Simulation summary

r2SCAN+rVV10 run on Rb₂LiInAs₂ in No. 72 finished: average QTAIM atomic volume of Rb = 30.0 Å^3, average QTAIM atomic volume of Li = 4.1 Å^3, average QTAIM atomic volume of In = 21.6 Å^3, average QTAIM atomic volume of As = 42.6 Å^3
r2SCAN+rVV10 run on Ba3LaLuS6 in R-3c finished: average QTAIM atomic volume of Ba = 26.8 Å^3, average QTAIM atomic volume of La = 22.4 Å^3, average QTAIM atomic volume of Lu = 13.3 Å^3, average QTAIM atomic volume of S = 31.7 Å^3
r2SCAN meta-GGA run on Ba₃Zn₃Ga in No. 12 finished: average QTAIM atomic volume of Ba = 33.2 Å^3, average QTAIM atomic volume of Zn = 31.8 Å^3, average QTAIM atomic volume of Ga = 27.3 Å^3
r2SCAN+rVV10 run on C₇H₁₅ClN₂O in No. 4 finished: average QTAIM atomic volume of C = 8.5 Å^3, average QTAIM atomic volume of H = 5.7 Å^3, average QTAIM atomic volume of O = 16.9 Å^3, average QTAIM atomic volume of N = 15.7 Å^3, average QTAIM atomic volume of Cl = 33.4 Å^3
r2SCAN+U run on CsV₃O(PO₄)(P₂O₇)₂ in No. 8 finished: average QTAIM atomic volume of Cs = 37.2 Å^3, average QTAIM atomic volume of V = 6.8 Å^3, average QTAIM atomic volume of P = 2.8 Å^3, average QTAIM atomic volume of O = 15.7 Å^3
r2SCAN+rVV10 run on CaSn₃I₈ in No. 166 finished: average QTAIM atomic volume of Ca = 14.5 Å^3, average QTAIM atomic volume of Sn = 25.1 Å^3, average QTAIM atomic volume of I = 49.3 Å^3
r2SCAN meta-GGA run on CaCuGa6 in P4/mmm finished: average QTAIM atomic volume of Ca = 14.7 Å^3, average QTAIM atomic volume of Cu = 14.9 Å^3, average QTAIM atomic volume of Ga = 19.4 Å^3
r2SCAN meta-GGA run on BaMg₂PdZn in No. 123 finished: average QTAIM atomic volume of Ba = 31.8 Å^3, average QTAIM atomic volume of Mg = 12.5 Å^3, average QTAIM atomic volume of Pd = 47.2 Å^3, average QTAIM atomic volume of Zn = 25.6 Å^3
r2SCAN+rVV10 run on RuSn₆Bi₂ in No. 189 finished: average QTAIM atomic volume of Ru = 19.8 Å^3, average QTAIM atomic volume of Sn = 25.9 Å^3, average QTAIM atomic volume of Bi = 30.9 Å^3
r2SCAN meta-GGA run on TaRuBe in No. 189 finished: average QTAIM atomic volume of Ta = 14.0 Å^3, average QTAIM atomic volume of Ru = 21.3 Å^3, average QTAIM atomic volume of Be = 3.4 Å^3
r2SCAN+rVV10 run on Ba₇AgSb₂O₂ in No. 139 finished: average QTAIM atomic volume of Ba = 29.8 Å^3, average QTAIM atomic volume of Ag = 50.6 Å^3, average QTAIM atomic volume of Sb = 59.0 Å^3, average QTAIM atomic volume of O = 16.5 Å^3
r2SCAN meta-GGA run on Ca₂MgZn₃Si₄ in No. 115 finished: average QTAIM atomic volume of Ca = 14.2 Å^3, average QTAIM atomic volume of Mg = 6.0 Å^3, average QTAIM atomic volume of Zn = 17.0 Å^3, average QTAIM atomic volume of Si = 25.4 Å^3